Calculated properties

## Ir₂NiRu₅Cu₄ in Cm
r²SCAN results
remark: doubtful: it includes the strain energy of another functional's geometry
formation enthalpy: 0.2 eV per atom

## Y₃Ag₂Al in P-3m1
HSE06 results
remark: doubtful: it includes the strain energy of another functional's geometry
formation enthalpy: -0.4 eV per atom

## Co₃Rh₂NiAl₆ in Immm
r²SCAN results
remark: doubtful: it includes the strain energy of another functional's geometry
formation enthalpy: -0.8 eV per atom

## Mg₂InSbO₆ in R3
MACE-MPA-0 (machine-learned potential) results
formation enthalpy: -2.2 eV per atom

## KCNSe in Pbcm
PBEsol results
formation enthalpy: -0.3 eV per atom

## Mn₂Fe₅Ni₇ in P4/mmm
optB88-vdW results
remark: doubtful: it includes the strain energy of another functional's geometry
formation enthalpy: 0.0 eV per atom

## In2Bi2SSeTe4 in Cm
rVV10 results
formation enthalpy: -0.3 eV per atom

## Ga₅PSb₄ in Imm2
PBEsol results
formation enthalpy: -0.1 eV per atom